According to transition-state theory on r²SCAN+rVV10, WOCl4 adsorbed on a full inhibitor layer of butanethiol (bound by BuSH → C4H9* + S* + ½ H2; 2.7 per nm²), less one molecule per cell, on clean W(110) (1.48 nm² cell) (remark: not checked against measurements; with estimated vibrations) has an Arrhenius desorption activation energy of the intact molecule at 400 °C of 3.83 eV, a log10 of the pre-exponential factor for molecular desorption in s⁻¹ at 400 °C of 17.7, a log10 of the rate coefficient for molecular desorption in s⁻¹ at 250 °C of -19.2, a log10 of the rate coefficient for molecular desorption in s⁻¹ at 400 °C of -11.0 and a log10 of the rate coefficient for molecular desorption in s⁻¹ at 550 °C of -5.8.
According to transition-state theory on ωB97M-V//r²SCAN+rVV10, PH3 adsorbed on amorphous Si3N4 with surface densities of 4.3 NH2 and 4.3 NH per nm² (1.16 nm² cell) (remark: not checked against measurements; one patch of a glass that a learned potential made; the slab has a lower form) has an Arrhenius desorption activation energy of the intact molecule at 250 °C of 0.25 eV, a log10 of the rate coefficient for molecular desorption in s⁻¹ at 150 °C of 11.9, a log10 of the rate coefficient for molecular desorption in s⁻¹ at 250 °C of 12.5, a log10 of the rate coefficient for molecular desorption in s⁻¹ at 350 °C of 12.9 and a log10 of the rate coefficient for molecular desorption in s⁻¹ at 450 °C of 13.1.
According to transition-state theory on optB88-vdW//r²SCAN+rVV10, Si2H6 adsorbed on dried amorphous SiO2 with 1.4 × 10¹⁴ free OH/cm² and strained, exposed surface Si (1.45 nm² cell) (remark: not checked against measurements; a lower, reacted state exists; one patch of a glass that a learned potential made; the slab has a lower form) has an Arrhenius desorption activation energy of the intact molecule at 250 °C of 0.56 eV, a log10 of the rate coefficient for molecular desorption in s⁻¹ at 150 °C of 8.9, a log10 of the rate coefficient for molecular desorption in s⁻¹ at 250 °C of 10.2, a log10 of the rate coefficient for molecular desorption in s⁻¹ at 350 °C of 11.1 and a log10 of the rate coefficient for molecular desorption in s⁻¹ at 450 °C of 11.7.
According to transition-state theory on optB88-vdW//r²SCAN+rVV10, bis(cyclopentadienyl)ruthenium adsorbed on a full inhibitor layer of acetic acid (bound by AcOH → C2H3O2* + ½ H2; 7.6 per nm²), less one molecule per cell, on clean Ru(0001) (1.57 nm² cell) (remark: not checked against measurements; with estimated vibrations) has an Arrhenius desorption activation energy of the intact molecule at 250 °C of 0.49 eV, a log10 of the rate coefficient for molecular desorption in s⁻¹ at 150 °C of 10.5, a log10 of the rate coefficient for molecular desorption in s⁻¹ at 250 °C of 11.6 and a log10 of the rate coefficient for molecular desorption in s⁻¹ at 350 °C of 12.3.
According to transition-state theory on optB88-vdW//r²SCAN+rVV10, dichlorobis(cyclopentadienyl)hafnium adsorbed on Cu2O(100) with 5.6 bridging OH per nm² (a model of copper's native oxide) (1.43 nm² cell) (remark: not checked against measurements) has an Arrhenius desorption activation energy of the intact molecule at 250 °C of 1.09 eV, a log10 of the rate coefficient for molecular desorption in s⁻¹ at 150 °C of 5.5, a log10 of the rate coefficient for molecular desorption in s⁻¹ at 250 °C of 8.0, a log10 of the rate coefficient for molecular desorption in s⁻¹ at 350 °C of 9.7 and a log10 of the rate coefficient for molecular desorption in s⁻¹ at 450 °C of 10.9.
According to transition-state theory on ωB97M-V//r²SCAN+rVV10, tricarbonyl(cycloheptatriene)molybdenum adsorbed on a full inhibitor layer of acetic acid (bound by AcOH + OH* → C2H3O2* + H2O; 5.4 per nm²) on amorphous Al2O3 with 7.2 OH per nm² (1.11 nm² cell) (remark: not checked against measurements; one patch of a glass that a learned potential made; the reference layer relaxed to a lower form; the slab has a lower form; with estimated vibrations) has an Arrhenius desorption activation energy of the intact molecule at 250 °C of 0.69 eV, a log10 of the rate coefficient for molecular desorption in s⁻¹ at 150 °C of 9.7, a log10 of the rate coefficient for molecular desorption in s⁻¹ at 250 °C of 11.3 and a log10 of the rate coefficient for molecular desorption in s⁻¹ at 350 °C of 12.4.
At the transition-state theory on optB88-vdW//r²SCAN+rVV10 level, MoO2Cl2 adsorbed on a full inhibitor layer of bis(dimethylamino)dimethylsilane (bound by SiMe2(NMe2)2 → SiC4H12N* + C2H6N*; 1.1 per nm²), less one molecule per cell, on bare TiN(100) surface (1.78 nm² cell) (remark: not checked against measurements; its electronic state is in doubt; with estimated vibrations) shows an Arrhenius desorption activation energy of the intact molecule at 400 °C of 4.59 eV, a log10 of the rate coefficient for molecular desorption in s⁻¹ at 250 °C of -25.1, a log10 of the rate coefficient for molecular desorption in s⁻¹ at 400 °C of -15.3 and a log10 of the rate coefficient for molecular desorption in s⁻¹ at 550 °C of -9.0.
According to transition-state theory on optB88-vdW//r²SCAN+rVV10, 3-hexyne adsorbed on hydroxylated monoclinic ZrO2(-111), with 4.5 bridging OH per nm² (1.33 nm² cell) (remark: not checked against measurements) has an Arrhenius desorption activation energy of the intact molecule at 250 °C of 0.78 eV, a log10 of the rate coefficient for molecular desorption in s⁻¹ at 150 °C of 7.7, a log10 of the rate coefficient for molecular desorption in s⁻¹ at 250 °C of 9.5, a log10 of the rate coefficient for molecular desorption in s⁻¹ at 350 °C of 10.7 and a log10 of the rate coefficient for molecular desorption in s⁻¹ at 450 °C of 11.6.